First-principles data

| compound | space group | system | functional | work function Φ [eV] |
|---|---|---|---|---|
| Mn-Ni-Zn compound MnNi₂Zn | I4/mmm, tetragonal | (100) face, 7.5 Å film | r2SCAN meta-GGA | 4.46 |